According to transition-state theory on rev-vdW-DF2//r2SCAN+rVV10, isopropoxodimethylaluminium adsorbed on a full inhibitor layer of acetic acid (bound by AcOH + OH* → C2H3O2* + H2O; 3.4 per nm²), less one molecule per cell, on amorphous SiO₂ with 4.1×10¹⁴ OH/cm² (1.45 nm² periodic slab model) (remark: not checked against measurements; one patch of a glass that a learned potential made; the slab has a lower form; with estimated vibrations) has an Arrhenius activation energy of molecular desorption at 250 °C of 1.20 eV, a log10 of the molecular desorption rate constant in s⁻¹ at 150 °C of 5.9, a log10 of the molecular desorption rate constant in s⁻¹ at 250 °C of 8.6 and a log10 of the molecular desorption rate constant in s⁻¹ at 350 °C of 10.5.